Calculated properties

| Formula | Space group | System | Functional | Remark | Result |
|---|---|---|---|---|---|
| monoclinic hafnium oxide | P2_1/c, #14 | oxygen vacancy adjacent to lanthanum replacing hafnium, on the O site with 3 Hf neighbours at a mean 2.08 Å, net spin 0 μB at charge -1 and 1 μB at charge -2 | DFT-r2SCAN | one charge would lose its carrier to a band; such values missed their lab check | relaxation energy (charge -1, from the geometry of charge -2) 0.75 eV; Huang Rhys factor (charge -1, from the geometry of charge -2) 19; effective phonon energy (charge -1, along the -1/-2 configuration coordinate) 31 meV; effective phonon energy (charge -2, along the -1/-2 configuration coordinate) 29 meV |
| beta-silicon nitride | P6_3/m, #176 | nitrogen vacancy adjacent to germanium replacing silicon, on the N site with 3 Si neighbours at a mean 1.73 Å, net spin 0 μB at charge +1 and 1 μB at charge 0, in a metastable form at charge +1 | DFT-HSE06 | such values missed their lab check | relaxation energy (charge +1, from the geometry of charge 0) 0.99 eV; Huang Rhys factor (charge +1, from the geometry of charge 0) 23; effective phonon energy (charge +1, along the +1/0 configuration coordinate) 36 meV; relaxation energy (charge 0, from the geometry of charge +1) 1.03 eV; Huang Rhys factor (charge 0, from the geometry of charge +1) 23; effective phonon energy (charge 0, along the +1/0 configuration coordinate) 39 meV |
| monoclinic IGZO | P2/m, #10 | lithium replacing zinc, with its cations ordered, net spin 1 μB at charge 0 and 0 μB at charge -1 | HISS | from an extrapolated curve; such values missed their lab check | relaxation energy (charge 0, from the geometry of charge -1) 1.58 eV; Huang Rhys factor (charge 0, from the geometry of charge -1) 53 |
| wurtzite gallium nitride | - | interstitial silver atom, net spin 1 μB at charge +2 and 0 μB at charge +1 | DFT-HSE06 | such values missed their lab check | relaxation energy (charge +2, from the geometry of charge +1) 0.47 eV; Huang Rhys factor (charge +2, from the geometry of charge +1) 14; effective phonon energy (charge +2, along the +2/+1 configuration coordinate) 26 meV; relaxation energy (charge +1, from the geometry of charge +2) 0.50 eV; Huang Rhys factor (charge +1, from the geometry of charge +2) 15; effective phonon energy (charge +1, along the +2/+1 configuration coordinate) 27 meV |
| silicon-I | - | interstitial rhenium atom, net spin 1 μB at charge 0 and 2 μB at charge -1 | DFT-HSE06 | the spin is unsure; such values missed their lab check | relaxation energy (charge 0, from the geometry of charge -1) 0.02 eV; Huang Rhys factor (charge 0, from the geometry of charge -1) 0.77; effective phonon energy (charge 0, along the 0/-1 configuration coordinate) 30 meV; relaxation energy (charge -1, from the geometry of charge 0) 0.02 eV; Huang Rhys factor (charge -1, from the geometry of charge 0) 0.75; effective phonon energy (charge -1, along the 0/-1 configuration coordinate) 30 meV |
| low quartz (silica) | - | interstitial nitrogen atom, net spin 0 μB at charge +1 and 1 μB at charge 0 | DFT-r2SCAN | such values missed their lab check | relaxation energy (charge +1, from the geometry of charge 0) 1.29 eV; Huang Rhys factor (charge +1, from the geometry of charge 0) 22; effective phonon energy (charge +1, along the +1/0 configuration coordinate) 51 meV; relaxation energy (charge 0, from the geometry of charge +1) 1.47 eV; Huang Rhys factor (charge 0, from the geometry of charge +1) 24; effective phonon energy (charge 0, along the +1/0 configuration coordinate) 54 meV |